Calculated properties

Calculations on the N_Rh substitutional defect 0.8 Å beneath the Si-terminated MnP-type RhSi(011) surface (b < a < c setting, N relaxes off-site) with rev-vdW-DF2 yield a vertical position of N above the clean surface's outermost atoms of 0.69 Å, a N displacement from the ideal lattice site of 1.78 Å, a nearest N–Si separation of 1.70 Å, a partial charge on N from Bader analysis of -1.83 e and a maximum host-atom displacement Δr_max of 0.78 Å.

With rev-vdW-DF2, we obtain for N in place of one W atom 3.1 Å below the Si-terminated tetragonal WSi2(112) surface (N relaxes off the site) (remark: metastable, as a structure with a displaced host atom lies lower) a vertical position of N above the clean surface's outermost atoms of -2.08 Å, a N displacement from the ideal lattice site of 1.46 Å, a nearest N–Si separation of 1.77 Å, a partial charge on N from Bader analysis of -2.34 e and a maximum host-atom displacement Δr_max of 0.53 Å.

Calculations on the Si-terminated TaSi2(10-12) slab with N substituted at one Si site 4.2 Å below the surface (N displaced from the lattice site after relaxation) with rev-vdW-DF2 yield a vertical position of N above the clean surface's outermost atoms of -3.16 Å, a N displacement from the ideal lattice site of 1.24 Å, a nearest N–Si separation of 1.82 Å, a nearest N–Ta separation of 1.96 Å, a partial charge on N from Bader analysis of -1.62 e and a maximum host-atom displacement Δr_max of 0.21 Å.

Calculations on subsurface interstitial N under the Si-terminated NiSi2(111) surface (2.0 N atoms/nm², most stable site 2.58 to 5.16 Å deep) with rev-vdW-DF2 (remark: a whole plane shifted sideways, so it may depend on the slab's size) yield a vertical position of N above the clean surface's outermost atoms of -4.92 Å, a nearest N–Si separation of 1.69 Å, a nearest N–Ni separation of 1.85 Å and a partial charge on N from Bader analysis of -1.89 e.

Calculations on N at a subsurface interstitial site of Mo(110) (areal nitrogen concentration 1.8 nm⁻², lowest-energy configuration with the atom 2.15–4.3 Å below the surface) with rev-vdW-DF2 yield a vertical position of N above the clean surface's outermost atoms of -3.20 Å, a nearest N–Mo separation of 1.96 Å and a partial charge on N from Bader analysis of -1.45 e.

Calculations on subsurface N_i in TiSi2(111) (C54 phase, Si termination) (axes a < b < c, 1.5 N atoms/nm², most stable site up to 2.15 Å deep) with rev-vdW-DF2 (remark: the clean surface is partly reconstructed) yield a vertical position of N above the clean surface's outermost atoms of -0.73 Å, a nearest N–Si separation of 1.84 Å, a nearest N–Ti separation of 1.97 Å and a partial charge on N from Bader analysis of -1.99 e.

With rev-vdW-DF2, we obtain for N at a subsurface interstitial site of Al-terminated Al3Ta(110) (areal nitrogen concentration 1.4 nm⁻², lowest-energy configuration with the atom 2.15–4.3 Å below the surface) a vertical position of N above the clean surface's outermost atoms of -3.91 Å, a nearest N–Al separation of 1.98 Å, a nearest N–Ta separation of 2.09 Å and a partial charge on N from Bader analysis of -2.52 e.

With rev-vdW-DF2, we obtain for N substituting for one Al atom in the top layer of Al/Ru-terminated RuAl(110) (N displaced from the lattice site after relaxation) (remark: metastable, as the impurity lies lower away from the site) a vertical position of N above the clean surface's outermost atoms of -0.05 Å, a N displacement from the ideal lattice site of 1.30 Å, a nearest N–Ru separation of 1.92 Å, a nearest N–Al separation of 1.99 Å, a partial charge on N from Bader analysis of -1.17 e and a maximum host-atom displacement Δr_max of 0.32 Å.